Computed values

Calculations on Zr3MoN6 in Cmc21, orthorhombic with PET-OMat-S (machine-learned potential) yield a shear modulus (Hill average) of 76.56 GPa, a Young's modulus (Hill average) of 199.8 GPa, a highest zone-centre vibration of the computed cell of 868.8 cm⁻¹, a Poisson's ratio (Hill average) of 0.305, a longitudinal speed of sound in a polycrystal of 6.744 km/s and a transverse speed of sound in a polycrystal of 3.572 km/s.
Calculations on a (11-20) film of CaLa2Ir (about 8 Å thick (on the ordered crystal's own axes)) with PBEsol yield a work function of 2.91 eV.
With EAM (force field), we obtain for the (0001) surface plane of Fe2Co2Al in R-3m, rhombohedral (12.3 Å thin film) a surface energy of 2.14 J/m².
With r²SCAN, we obtain for Ni substituting for Pt in A15 Mo3Pt in Pm-3n (1 in 8) a density of states within about 0.4 eV of the Fermi level of 0.973 states/eV per atom.
With HSE06+D3(BJ), we obtain for a free-standing 2D crystal of Ga6Se5S in Cm, monoclinic (2 layers thick) (remark: doubtful) a mean electron mass of 0.19 electron masses.
Calculations on the (100) surface plane of Rh3BSn in I4/mcm, tetragonal (8.6 Å thin film) with PET-OMAD-S (machine-learned potential) yield a surface energy of 1.86 J/m².
Calculations on Sc3RuGa2Al3 in P-62m, hexagonal with PBEsol+DMFT yield a largest lasting moment of a d shell in the paramagnet of 0.051 μB, a largest instantaneous moment of a d shell of 1.421 μB and a mass enhancement of the quasiparticles of 1.029.
With r²SCAN, we obtain for Pt2Sn in I4/mmm, tetragonal a density of states within about 0.4 eV of the Fermi level of 0.338 states/eV per atom.
With r²SCAN, we obtain for a neutral Cr vacancy in Ta3CrAl2C2 in P3m1 (32-atom cell) a mean outward shift of the defect site's first shell of neighbours of 0.019 Å and a largest shift of a host atom of 0.079 Å.
With PBEsol, we obtain for a Cd atom occupying a Mg lattice site (next to 10 Mg) in CaMg11Pd in C2/m, monoclinic (Cd doping level: 4.55%) a density of states within about 0.4 eV of the Fermi level of 0.477 states/eV per atom.
Calculations on the (11-20) surface plane of RbCaCO3F in P-6m2, hexagonal (12.8 Å thin film) with GAM yield an electron affinity of 1.57 eV.
Calculations on a Zr atom occupying a Sr lattice site in SrCuAl2 in R-3m, rhombohedral (site fraction 1/8) with HISS yield a density of states within about 0.4 eV of the Fermi level of 0.380 states/eV per atom.